rhombohedral Sr2PtAl [R3m, no. 160], uniaxial [11-20] strain of +1% by rev-vdW-DF2 => density of states within about 0.2 eV of the Fermi level 0.812 states/eV per atom, mean Fermi velocity 4.126 10⁵ m/s
Ge7C [Cm], on the lattice of Si7C by LDA => density of states within about 0.2 eV of the Fermi level 0.094 states/eV per atom